Rh3P3I4Cl2 (space group Cm); HSE06+D3(BJ); mixing enthalpy with respect to P3m1 RhPCl2 and P3m1 RhPI2 0.273 meV atom⁻¹